Simulation summary

At the r2SCAN+rVV10 level, TlHgAsS₃ (001) [No. 64] shows a depth of the valence band maximum below the vacuum level in semilocal DFT of 4.78 eV and a CBM depth below vacuum (semi-local functional) of 3.25 eV.
At the r2SCAN+rVV10 level, TlNdTe₄ (001) [No. 125] (against: water) (remark: 4f levels left out) shows a depth of the valence band maximum below the vacuum level in semilocal DFT of 3.64 eV and a CBM depth below vacuum (semi-local functional) of 3.34 eV.
At the r2SCAN+rVV10 level, Mo₂O₅Cl₂ (001) [No. 12] shows a depth of the valence band maximum below the vacuum level in semilocal DFT of 8.31 eV and a CBM depth below vacuum (semi-local functional) of 6.06 eV.
According to DFT-r2SCAN, Be₇Te₅Se₂ (100) [No. 4] has a depth of the valence band maximum below the vacuum level in semilocal DFT of 5.48 eV and a CBM depth below vacuum (semi-local functional) of 2.67 eV.
According to r2SCAN+rVV10, InSnF₇ (001) [No. 4] has a depth of the valence band maximum below the vacuum level in semilocal DFT of 11.48 eV and a CBM depth below vacuum (semi-local functional) of 7.34 eV.
According to r2SCAN+rVV10, α-ZrNCl (001) has a depth of the valence band maximum below the vacuum level in semilocal DFT of 6.78 eV and a CBM depth below vacuum (semi-local functional) of 4.55 eV.
According to r2SCAN+rVV10, the (001) surface of tetragonal BiOCl [P4/nmm] has a depth of the valence band maximum below the vacuum level in semilocal DFT of 7.63 eV and a CBM depth below vacuum (semi-local functional) of 4.61 eV.
At the r2SCAN+rVV10 level, the (110) surface of SbO(AsO4) [C2/c] (atoms: as cut) shows a depth of the valence band maximum below the vacuum level in semilocal DFT of 10.96 eV and a CBM depth below vacuum (semi-local functional) of 8.03 eV.
At the r2SCAN+rVV10 level, CdI2-type MgI₂ (0001) shows a depth of the valence band maximum below the vacuum level in semilocal DFT of 6.47 eV and a CBM depth below vacuum (semi-local functional) of 2.43 eV.
At the r2SCAN+rVV10 level, ThPtGe (110) [No. 216] shows a depth of the valence band maximum below the vacuum level in semilocal DFT of 3.69 eV and a CBM depth below vacuum (semi-local functional) of 3.32 eV.
According to r2SCAN+rVV10, the (010) surface of SrCrO4 [P21/c] has a depth of the valence band maximum below the vacuum level in semilocal DFT of 7.56 eV and a CBM depth below vacuum (semi-local functional) of 4.45 eV.
At the DFT-r2SCAN level, the (100) surface of Sn2TeO7 [C2221] shows a depth of the valence band maximum below the vacuum level in semilocal DFT of 10.36 eV and a CBM depth below vacuum (semi-local functional) of 9.08 eV.